Calculated properties

La3ScAs4 (R-3m, rhombohedral)
functional: r2SCAN+rVV10
average volume per atom: 27.0 Å³ per atom

Al(NO3)3 (P-3c1, trigonal)
functional: r2SCAN
formation energy per atom: -0.75 eV per atom

CdBr3Cl2 (P-1, triclinic)
functional: r2SCAN+rVV10
net magnetization: 0.00 μB/atom

Mg2NbN3 (Cmme, orthorhombic)
functional: DD-r2SCANH with spin-orbit coupling
theoretical bandgap energy: 3.01 eV